Calculated properties

Task: estimate the DFT (r2SCAN) result for wurtzite Al₀.₆₇Sc₀.₃₃N with Ti on 4.17% of the cation sites and C on 4.17% of the anion sites (zero pressure, one Al₃₀Sc₁₆Ti₂C₂N₄₆ SQS, single-domain state) (remark: not checked against measurements).
Answer: elastic tensor component C11 308 GPa, elastic tensor component C12 151 GPa, elastic tensor component C13 131 GPa, elastic tensor component C33 202 GPa and elastic tensor component C44 105 GPa

Q: What does DFT-LDA give for polar orthorhombic (Pca21) HfO₂ with Ti on 6.25% of the cation sites ((111) film with εxx = εyy = +2% in the film plane, one quasirandom Hf₃₀Ti₂O₆₄ supercell, monodomain, index 1 for the long axis, index 3 for the polarization direction relative to fluorite) (remark: not checked against measurements)?
A: The elastic tensor component C11 is 309 GPa, the elastic tensor component C22 is 382 GPa, the elastic tensor component C33 is 382 GPa, the elastic tensor component C23 is 113 GPa, the elastic tensor component C13 is 80 GPa and the elastic tensor component C12 is 105 GPa.

Task: estimate the r2SCAN+rVV10 result for polar orthorhombic (Pca21) Hf₀.₅Zr₀.₅O₂ with Ge on 6.25% of the cation sites (stress-free, one Hf₁₅Zr₁₅Ge₂O₆₄ SQS, monodomain, 1 = long axis, 3 = polarization direction with fluorite as the nonpolar reference) (remark: not checked against measurements).
Answer: elastic tensor component C11 314 GPa, elastic tensor component C22 386 GPa, elastic tensor component C33 390 GPa, elastic tensor component C23 133 GPa, elastic tensor component C13 94 GPa and elastic tensor component C12 121 GPa

Task: estimate the DFT (r2SCAN) result for wurtzite AlN with Zn on 12.5% of the cation sites and Ti on 12.5% of the cation sites (stress-free, one quasi-random Al36Zn6Ti6N48 cell, single domain) (remark: not checked against measurements).
Answer: elastic tensor component C11 354 GPa, elastic tensor component C12 142 GPa, elastic tensor component C13 117 GPa, elastic tensor component C33 304 GPa and elastic tensor component C44 103 GPa

Task: estimate the DFT-LDA result for wurtzite GaN with 8.33% B on the cation sublattice ((0001) monodomain film, in-plane biaxial strain 0%, a single quasi-random Ga₄₄B₄N₄₈ configuration) (remark: not checked against measurements).
Answer: elastic tensor component C11 388 GPa, elastic tensor component C12 142 GPa, elastic tensor component C13 105 GPa, elastic tensor component C33 426 GPa and elastic tensor component C44 104 GPa

Q: What does DFT (PBEsol) give for polar o-HfO₂ co-doped on the cation sublattice with Lu (12.5%) and Ta (12.5%) (stress-free, one Hf₂₄Lu₄Ta₄O₆₄ SQS, monodomain, 1 = long axis, 3 = polarization direction with fluorite as the nonpolar reference) (remark: not checked against measurements)?
A: The elastic tensor component C11 is 368 GPa, the elastic tensor component C22 is 384 GPa, the elastic tensor component C33 is 372 GPa, the elastic tensor component C23 is 128 GPa, the elastic tensor component C13 is 112 GPa and the elastic tensor component C12 is 145 GPa.

Q: What does DFT (r2SCAN) give for wz-Al₀.₈₃Sc₀.₁₇N containing compensating V_cation (4.17% of cation sites) and V_N (4.17% of N sites) (zero pressure, one Al₃₈Sc₈N₄₆ SQS, single-domain state)?
A: The elastic tensor component C11 is 302 GPa, the elastic tensor component C12 is 130 GPa, the elastic tensor component C13 is 107 GPa, the elastic tensor component C33 is 215 GPa and the elastic tensor component C44 is 97 GPa.

Q: What does hybrid DFT (HSE06) give for wz-AlN:Sc (16.7 at.% of cations) with Sc in unbroken [0001] columns (Al₄₀Sc₈N₄₈ supercell, zero stress, monodomain)?
A: The elastic tensor component C11 is 355 GPa, the elastic tensor component C12 is 150 GPa, the elastic tensor component C13 is 123 GPa, the elastic tensor component C33 is 296 GPa and the elastic tensor component C44 is 113 GPa.

Task: estimate the DFT (PBEsol) result for wurtzite ZnO with 8.33% Sr on the cation sublattice (zero pressure, one Zn₄₄Sr₄O₄₈ SQS, single-domain state) (remark: not checked against measurements).
Answer: elastic tensor component C11 183 GPa, elastic tensor component C12 114 GPa, elastic tensor component C13 103 GPa, elastic tensor component C33 187 GPa and elastic tensor component C44 33 GPa

Q: What does DFT-LDA give for polar orthorhombic HfO₂ (space group 29) with cation-site Al at 6.25% and compensating O vacancies on 1.56% of the O sublattice ((001) film with εxx = εyy = -2% in the film plane, one quasirandom Hf₃₀Al₂O₆₃ supercell, monodomain, index 1 for the long axis, index 3 for the polarization direction relative to fluorite) (remark: not checked against measurements)?
A: The elastic tensor component C11 is 436 GPa, the elastic tensor component C22 is 426 GPa, the elastic tensor component C33 is 451 GPa, the elastic tensor component C23 is 164 GPa, the elastic tensor component C13 is 143 GPa and the elastic tensor component C12 is 208 GPa.

Q: What does r2SCAN+rVV10 give for polar orthorhombic (Pca21) ZrO₂ (single-domain (001) epitaxial film at -2% in-plane biaxial strain, 1 ∥ long axis, 3 ∥ polarization defined relative to the fluorite phase) (remark: not checked against measurements)?
A: The elastic tensor component C11 is 450 GPa, the elastic tensor component C22 is 394 GPa, the elastic tensor component C33 is 405 GPa, the elastic tensor component C23 is 147 GPa, the elastic tensor component C13 is 138 GPa and the elastic tensor component C12 is 200 GPa.

Q: What does hybrid DFT (HSE06) give for zinc- and silicon-codoped wurtzite GaN, with 4.17% and 4.17% of cation sites occupied, respectively (zero pressure, one Ga₄₄Zn₂Si₂N₄₈ SQS, single-domain state) (remark: not checked against measurements)?
A: The elastic tensor component C11 is 366 GPa, the elastic tensor component C12 is 133 GPa, the elastic tensor component C13 is 97 GPa, the elastic tensor component C33 is 401 GPa and the elastic tensor component C44 is 100 GPa.

Task: estimate the r2SCAN+rVV10 result for polar orthorhombic Hf₀.₅Zr₀.₅O₂ (space group 29) with cation-site Er at 6.25% and compensating O vacancies on 1.56% of the O sublattice (stress-free, one Hf₁₅Zr₁₅Er₂O₆₃ SQS, monodomain, 1 = long axis, 3 = polarization direction with fluorite as the nonpolar reference) (remark: not checked against measurements).
Answer: elastic tensor component C11 377 GPa, elastic tensor component C22 387 GPa, elastic tensor component C33 381 GPa, elastic tensor component C23 128 GPa, elastic tensor component C13 117 GPa and elastic tensor component C12 151 GPa

Task: estimate the r2SCAN+rVV10 result for anion-substituted WZ ZnO ([Se] = 4.17% of anions) (Zn₄₈O₄₆Se₂ supercell, zero stress, monodomain) (remark: not checked against measurements).
Answer: elastic tensor component C11 203 GPa, elastic tensor component C12 126 GPa, elastic tensor component C13 112 GPa, elastic tensor component C33 220 GPa and elastic tensor component C44 36 GPa

Q: What does DFT (r2SCAN) give for wurtzite AlN with In on 8.33% of the cation sites ((0001) film at +1% biaxial strain, one quasi-random Al44In4N48 cell, single domain) (remark: not checked against measurements)?
A: The elastic tensor component C11 is 367 GPa, the elastic tensor component C12 is 121 GPa, the elastic tensor component C13 is 103 GPa, the elastic tensor component C33 is 344 GPa and the elastic tensor component C44 is 117 GPa.

Q: What does DFT (PBEsol) give for magnesium- and tantalum-codoped wurtzite AlN, with 25% and 12.5% of cation sites occupied, respectively ((0001) monodomain film, in-plane biaxial strain -3%, a single quasi-random Al₃₀Mg₁₂Ta₆N₄₈ configuration) (remark: not checked against measurements)?
A: The elastic tensor component C11 is 316 GPa, the elastic tensor component C12 is 152 GPa, the elastic tensor component C13 is 112 GPa, the elastic tensor component C33 is 288 GPa and the elastic tensor component C44 is 69 GPa.